{"formula": "Ba3Zr2MoO9 (20-1) surface", "sg": "C2/m", "case": "Zr2MoO6 termination above Ba3O3, from the bulk band edges", "xc": "r2SCAN+U", "electron affinity χ [eV]": 3.34}
{"formula": "huntite (CaMg3(CO3)4)", "case": "(11-23) surface, a half-occupied layer of O termination above a half-occupied layer of C, Ca, a half-occupied layer of O, O, O, a half-occupied layer of Mg, C, 2 O, 2 O (out of 3 O) and Mg, from the bulk band edges", "xc": "HSE", "electron affinity χ [eV]": 0.90}
{"formula": "Y3TaO7 (001) surface", "sg": "Cmcm", "case": "Y2O3 termination above 2 O, from the bulk band edges", "xc": "r²SCAN", "electron affinity χ [eV]": 0.59}
{"formula": "LaAgOS (101) surface", "sg": "P4/nmm", "case": "S termination above AgO, from the bulk band edges", "xc": "HSE", "electron affinity χ [eV]": 3.44}
{"formula": "Sm2O2Se (10-10) surface", "sg": "P-3m1", "case": "a half-occupied layer of Se termination above SmO, from the bulk band edges", "xc": "HSE", "remark": "4f levels left out", "electron affinity χ [eV]": 2.94}
{"formula": "perovskite BiRhO3 (010) surface", "case": "a half-occupied layer of BiO termination above O, from the bulk band edges", "xc": "r²SCAN", "electron affinity χ [eV]": 3.81}
{"formula": "C10H14N2O8P2Zn2 (20-1) surface", "sg": "P21/c", "case": "H (out of C2H) termination above O (out of CH2O2), H (out of HNO), P (out of CP), HO (out of ZnCH3O), ZnCH2 (out of ZnCH3O), C (out of CP), NO (out of HNO), CH2O (out of CH2O2), C2H, 2 C (out of C2H) and CH2O2, from the bulk band edges", "xc": "r2SCAN+rVV10", "electron affinity χ [eV]": 3.82}
{"formula": "matteuccite (NaHSO4·H2O)", "case": "(010) surface, HO termination above H, from the bulk band edges", "xc": "HSE", "electron affinity χ [eV]": 1.21}
{"formula": "CsAg3Se2 (20-1) surface", "sg": "C2/m", "case": "Ag termination above AgSe, from the bulk band edges", "xc": "HSE", "electron affinity χ [eV]": 3.64}
{"formula": "Cs2MnSnTe4", "sg": "Fddd", "case": "(010) surface, ending in 2 Te over Cs2MnSn, from the bulk band edges", "xc": "HSE", "electron affinity χ [eV]": 3.76}
{"formula": "SrBi2Ta2O9 (010) surface", "sg": "Aea2", "case": "a half-occupied layer of O termination above Bi, from the bulk band edges", "xc": "HSE", "electron affinity χ [eV]": 2.95, "expt.": "SrBi2Ta2O9 (Cmc21): electron affinity 3.4 eV (film, XPS)"}
{"formula": "HgAl2Te4 (100) surface", "sg": "I-4", "case": "Te termination above a half-occupied layer of Te and HgAl2, from the bulk band edges", "xc": "HSE", "electron affinity χ [eV]": 4.25}
{"formula": "La2(SO4)3", "sg": "C2/c", "case": "(20-1) surface, ending in half a plane of O over O, La, O, O, S, O, SO2, O, S, O, O, La, O, 2 O and O, from the bulk band edges", "xc": "HSE", "electron affinity χ [eV]": 1.54}
{"formula": "BaSn2S5", "sg": "Pccn", "case": "(010) surface, ending in half a plane of BaS over S, from the bulk band edges", "xc": "HSE", "electron affinity χ [eV]": 3.32}
{"formula": "BaMg2Si2O7 (11-2) surface", "sg": "C2/c", "case": "Ba (out of BaO) termination above Ba, O (out of BaO) and 4 O, from the bulk band edges", "xc": "r²SCAN", "electron affinity χ [eV]": 0.43}
{"formula": "Ba4Sn3O10", "sg": "Cmce", "case": "(100) surface, ending in half a plane of O over 2 O and Ba4Sn3O4, from the bulk band edges", "xc": "r²SCAN", "electron affinity χ [eV]": 2.60}
{"formula": "Gd3NbO7 (110) surface", "sg": "Cmcm", "case": "a half-occupied layer of O termination above 3 O, from the bulk band edges", "xc": "HSE", "electron affinity χ [eV]": 3.22}
{"formula": "WMoO6", "sg": "Amm2", "case": "(100) surface, ending in half a plane of O over MoO2, from the bulk band edges", "xc": "HSE", "electron affinity χ [eV]": 5.75}
{"formula": "angelellite (Fe4O3(AsO4)2)", "case": "(1-11) surface, O termination above FeO, from the bulk band edges", "xc": "HSE", "electron affinity χ [eV]": 5.26}
{"formula": "CuAlSeS (011) surface", "sg": "I212121", "case": "Se termination above Al, from the bulk band edges", "xc": "HSE", "electron affinity χ [eV]": 3.46}
{"formula": "rhombohedral K2Sn2O3 (01-15) surface", "case": "a half-occupied layer of KO termination above Sn, from the bulk band edges", "xc": "r²SCAN", "electron affinity χ [eV]": 1.97}
{"formula": "ordered Cd0.25Zn0.75Se (114) surface", "sg": "P-4m2", "case": "CdZn3Se4 termination above CdZn3Se4, from the bulk band edges", "xc": "r2SCAN+rVV10", "electron affinity χ [eV]": 4.38}
{"formula": "Bi3ScS6 (21-34) surface", "sg": "R-3", "case": "Bi2S3 termination above S, from the bulk band edges", "xc": "HSE", "electron affinity χ [eV]": 3.56}
{"formula": "C2H20CuLi2N6O22P6", "sg": "P-1", "case": "(001) surface, ending in H (out of LiH) over HN (out of HNO), H (out of CH), N, C (out of CH), O (out of HNO), H, Li (out of LiH) and HN, from the bulk band edges", "xc": "HSE", "electron affinity χ [eV]": 3.38}